Na₂Mg(SeO₄)₂·2H₂O (P1̄) by r²SCAN+rVV10 -> density 3.25 g/cm³, signed distance to the hull of all other phases (positive above) -14 meV/atom, cohesion energy 3.93 eV atom⁻¹
Li₃Fe₂O₅ (C2/m) by r²SCAN+U -> density 4.03 g/cm³
BaZn₆Al₂ (R3̄m) by DFT (r2SCAN) -> density 5.66 g/cm³, signed distance to the hull of all other phases (positive above) 96 meV/atom, cohesion energy 2.15 eV atom⁻¹, density of states at the Fermi level 0.20 per eV per atom
TlAgCdSe₂ (P3m1) by r²SCAN+rVV10 -> density 7.29 g/cm³, cohesion energy 2.89 eV atom⁻¹
KPbFe₂O₃F₃ (Pmc2₁) by r²SCAN+U -> density 5.99 g/cm³, signed distance to the hull of all other phases (positive above) 34 meV/atom
La₄Al₅Si₃H₄ (Pmm2) by DFT (r2SCAN) -> density 4.56 g/cm³, signed distance to the hull of all other phases (positive above) 47 meV/atom, cohesion energy 4.12 eV atom⁻¹, density of states at the Fermi level 0.41 per eV per atom
KAuTe (P6₃/mmc) by PBE+D3 -> density 6.63 g/cm³, density of states at the Fermi level 0.03 per eV per atom
C3H3PN2 (Cm) by r²SCAN+D4 -> density 1.34 g/cm³, signed distance to the hull of all other phases (positive above) 506 meV/atom
Tl₂PbO₂ (R3̄m) by DFT (PBEsol) -> density 10.48 g/cm³, density of states at the Fermi level 0.01 per eV per atom
NdMg₅As₄ (P3̄m1) by DFT (r2SCAN) -> density 4.23 g/cm³, signed distance to the hull of all other phases (positive above) 32 meV/atom, density of states at the Fermi level 0.13 per eV per atom
Co₂IrPd₂ (P6₃/mmc) by DFT (r2SCAN) -> density 12.95 g/cm³, signed distance to the hull of all other phases (positive above) 29 meV/atom, cohesion energy 4.94 eV atom⁻¹, density of states at the Fermi level 0.68 per eV per atom
Li₄Fe₃O₈ (P4₁32) by r²SCAN+U -> density 3.86 g/cm³, signed distance to the hull of all other phases (positive above) 60 meV/atom
LiAlS₂ (P2₁2₁2₁) by DFT (r2SCAN) -> density 1.99 g/cm³, signed distance to the hull of all other phases (positive above) 40 meV/atom, cohesion energy 4.20 eV atom⁻¹
Li₃CeAl₆ (P6/mmm) by DFT (PBE) -> density 2.80 g/cm³, signed distance to the hull of all other phases (positive above) 150 meV/atom, cohesion energy 3.10 eV atom⁻¹, density of states at the Fermi level 1.01 per eV per atom
Be₂(BO₃)F (R3̄c) by DFT (PBE) -> density 2.18 g/cm³, cohesion energy 6.27 eV atom⁻¹
CuCrO2 (P63/mmc) by r²SCAN+U -> density 5.62 g/cm³, signed distance to the hull of all other phases (positive above) -53 meV/atom
Rb₃Fe₂S₄ (P2₁/m) by DFT (r2SCAN) -> density 3.25 g/cm³, cohesion energy 3.67 eV atom⁻¹
Lu2NpSc2Pt5 (Cmcm) by DFT (r2SCAN) -> density 13.50 g/cm³, signed distance to the hull of all other phases (positive above) 40 meV/atom, cohesion energy 6.20 eV atom⁻¹, density of states at the Fermi level 0.65 per eV per atom
Zn2TeS (Pmc21) by r²SCAN+rVV10 -> density 5.14 g/cm³, signed distance to the hull of all other phases (positive above) 49 meV/atom, cohesion energy 2.94 eV atom⁻¹
LiFeSiO4 (Pc) by r²SCAN+U -> density 3.04 g/cm³, signed distance to the hull of all other phases (positive above) 69 meV/atom
OsTe2 (Pa-3), no spin by DFT (r2SCAN) -> density 11.07 g/cm³, cohesion energy 4.35 eV atom⁻¹, density of states at the Fermi level 0.02 per eV per atom
CeAuAl₃ (I4mm) by DFT (r2SCAN) -> density 6.81 g/cm³, signed distance to the hull of all other phases (positive above) -63 meV/atom, cohesion energy 4.31 eV atom⁻¹, density of states at the Fermi level 0.29 per eV per atom
Ba₂P₂PoS₅ (P1̄) by r²SCAN+rVV10 -> density 4.29 g/cm³, signed distance to the hull of all other phases (positive above) 63 meV/atom, cohesion energy 4.17 eV atom⁻¹
Ti5S8 (C2/m) by DFT (PBE) -> density 3.48 g/cm³, signed distance to the hull of all other phases (positive above) 0 meV/atom, cohesion energy 5.33 eV atom⁻¹, density of states at the Fermi level 0.52 per eV per atom
SrSe₁₁O₂₃ (Pm) by r²SCAN+rVV10 -> density 4.30 g/cm³, signed distance to the hull of all other phases (positive above) 32 meV/atom, cohesion energy 3.70 eV atom⁻¹
LaCrO₄Cl (C2/m) by DFT (r2SCAN) -> density 3.79 g/cm³, signed distance to the hull of all other phases (positive above) -21 meV/atom, cohesion energy 5.44 eV atom⁻¹
ZnSiN2 (I-42d) by DFT (r2SCAN) -> density 4.93 g/cm³, signed distance to the hull of all other phases (positive above) 7 meV/atom, cohesion energy 4.89 eV atom⁻¹
TaO2Cl (P4/mmm) by r²SCAN+rVV10 -> density 5.20 g/cm³, signed distance to the hull of all other phases (positive above) 31 meV/atom, cohesion energy 6.50 eV atom⁻¹
KCuO₂ (Cmcm) by DFT (r2SCAN) -> density 3.24 g/cm³, signed distance to the hull of all other phases (positive above) -95 meV/atom, cohesion energy 3.77 eV atom⁻¹
Li₂UZrSe₄ (R3̄m) by DFT (r2SCAN) -> density 6.24 g/cm³, signed distance to the hull of all other phases (positive above) 50 meV/atom, cohesion energy 4.58 eV atom⁻¹, density of states at the Fermi level 0.36 per eV per atom
Rb3Ba (R-3m) by DFT (r2SCAN) -> density 1.92 g/cm³, signed distance to the hull of all other phases (positive above) 74 meV/atom, cohesion energy 1.00 eV atom⁻¹, density of states at the Fermi level 1.12 per eV per atom
NaBiTi₂O₆ (R3) by DFT (r2SCAN) -> density 5.99 g/cm³, signed distance to the hull of all other phases (positive above) 12 meV/atom, cohesion energy 5.62 eV atom⁻¹ [experiment: Na0.5Bi0.5TiO3 (alloy, rhombohedral perovskite, R3c): density = 6.01 g/cm³ (ceramic, X-ray density, powder XRD Rietveld)]